ZrCo₂ (Fd3̄m), neutral zirconium vacancy (VZr), Zr-rich limit, 24-atom supercell by PBEsol -> formation energy 2.1 eV
BCT-ZnO, neutral lithium in an interstitial position (Liᵢ), 32-atom simulation cell, with respect to the elemental phases by PBE (remark: doubtful: it includes the strain energy of another functional's geometry) -> formation energy -0.5 eV
NaAlSi (Cmme), neutral silicon vacancy (VSi), (110) biaxial strain ε = -1%, 24-atom cell, relative to the pure elements by MACE-MPA-0 (machine-learned potential) (remark: doubtful) -> formation energy 1.0 eV
WMoTe4 (P-6m2), neutral H interstitial, 24-atom cell, from the pure elements by PBEsol (remark: doubtful: it includes the strain energy of another functional's geometry) -> formation energy 0.5 eV
ScInN₂ (Pmm2), neutral scandium-on-indium antisite (ScIn) (site 1 of 3), 24-atom simulation cell, with respect to the elemental phases by AM05 (remark: doubtful: it includes the strain energy of another functional's geometry) -> formation energy -4.5 eV
TiSnS₂Se₂ (P3m1), neutral sulfur-on-tin antisite (SSn), 24-atom simulation cell, with respect to the elemental phases by vdW-DF (remark: doubtful: it includes the strain energy of another functional's geometry) -> formation energy 1.4 eV
alpha-quartz SiO₂, neutral interstitial oxygen (Oᵢ), O-rich limit, 27-atom supercell by PBEsol+D3 (remark: doubtful: it includes the strain energy of another functional's geometry) -> formation energy 1.9 eV
NbC (F4̄3m), neutral niobium vacancy (VNb), C-rich limit, 32-atom supercell by PET-OMat-S (machine-learned potential) -> formation energy 4.2 eV
SnPtS₂Se₂ (P3m1), neutral platinum-on-selenium antisite (PtSe) (next to 3 Pt), 24-atom simulation cell, with respect to the elemental phases by optB88-vdW -> formation energy 1.1 eV
WMo2S6, neutral S vacancy in a sheet, 36-atom cell, from the pure elements by PET-OMat-S (machine-learned potential) -> formation energy 2.9 eV
Fe₃CoB₄ (Amm2), neutral boron vacancy (VB) (site 1 of 3), 24-atom simulation cell, with respect to the elemental phases by PBEsol -> formation energy 1.5 eV
ZrMoS₄ (P6̄m2), neutral zirconium-on-molybdenum antisite (ZrMo), 24-atom simulation cell, with respect to the elemental phases by PBE (remark: doubtful: it includes the strain energy of another functional's geometry) -> formation energy -1.2 eV
C₄Si (R3̄m), neutral silicon vacancy (VSi), C-rich limit, 70-atom supercell by PET-OMat-S (machine-learned potential) -> formation energy 5.7 eV
Sn₃PtS₇Se (R3m), neutral platinum-on-tin antisite (PtSn), 24-atom simulation cell, with respect to the elemental phases by PBE (remark: doubtful: it includes the strain energy of another functional's geometry) -> formation energy -0.2 eV
Hf₂AlTiC₄ (Pmmm), neutral hafnium vacancy (VHf), 32-atom simulation cell, with respect to the elemental phases by PET-MAD-S 1.6 (machine-learned potential) -> formation energy 9.9 eV
Ti₆CN₅ (P1̄), neutral nitrogen vacancy (VN) (site 3 of 3), 24-atom simulation cell, with respect to the elemental phases by r2SCAN+D3(BJ)-ATM (remark: doubtful: it includes the strain energy of another functional's geometry) -> formation energy 3.3 eV